{"formula": "V5Ir2Pt4", "sg": "Pbam", "case": "Mössbauer signal from 193Ir nuclei", "xc": "DFT-r2SCAN", "isomer shift against Ir metal (Ir) [mm/s]": 1.73}
{"formula": "Sr2BiI", "sg": "R-3m", "xc": "r2SCAN+rVV10", "electron density of states mass [m_e]": 0.96, "effective density of conduction states at 300 K [per cm³]": 2.4e+19, "distance to the next conduction band [eV]": 1.26, "hole mass [m_e]": 1.3, "hole density of states mass [m_e]": 2.0, "effective density of valence states at 300 K [per cm³]": 7e+19}
{"formula": "carlinite (thallium(I) sulfide)", "lab value": "Tl2S (R-3): formation enthalpy -22.7 kcal/mol (298 K)", "xc": "r2SCAN+rVV10", "formation energy [eV per atom]": -0.42}
{"formula": "MnPt2Au", "sg": "I4/mmm", "xc": "DFT-r2SCAN", "permittivity at 633 nm (ε1)": 0.99, "permittivity at 633 nm (ε2)": 29}
{"formula": "CaLaPtZn", "sg": "Amm2", "xc": "DFT-r2SCAN", "states at Fermi level with spin-orbit coupling [per eV per atom]": 0.58, "cohesive energy with spin-orbit coupling [eV/atom]": 3.89}
{"formula": "BaAg2RuF8", "sg": "P2/m", "xc": "r2SCAN shifted to the HSE06 gap", "refractive index at long wavelengths": 1.73, "electronic permittivity": 2.99, "refractive index at 589 nm": 1.81, "birefringence at long wavelengths": 0.117, "birefringence at 589 nm": 0.200, "onset of direct absorption at 1 per μm [eV]": 2.51}
{"formula": "V2MoRh", "sg": "Cmcm", "xc": "DFT-r2SCAN", "plasma frequency [eV]": 4.14, "rms Fermi velocity [×10⁵ m/s]": 3.34, "resistivity times mean free path [×10⁻¹⁶ Ω m²]": 11.6, "lowest plasma frequency [eV]": 3.98, "highest plasma frequency [eV]": 4.28, "resistivity times mean free path along best axis [×10⁻¹⁶ Ω m²]": 10.8}
{"formula": "Nb5VRu4", "sg": "C2/m", "xc": "DFT-r2SCAN", "bulk modulus [GPa]": 227}
{"formula": "Li3CeY2S6", "sg": "C2/m", "xc": "DFT-r2SCAN", "magnetisation [T]": 0.046}
{"formula": "U4Re7Si6", "sg": "Im-3m", "xc": "DFT-r2SCAN", "colour CIELAB (L*)": 80, "colour CIELAB (a*)": 0.00, "colour CIELAB (b*)": 1, "colour CIELAB (C*)": 1}
{"formula": "KPuO(PO4)", "sg": "C2/c", "xc": "r2SCAN+U", "nearest neighbours (P–O) [Å]": 1.55, "nearest neighbours (Pu–O) [Å]": 2.08, "nearest neighbours (K–O) [Å]": 2.55}
{"formula": "Rb3IrF7", "sg": "Cm", "xc": "DFT-HSE06", "computed band gap [eV]": 2.26}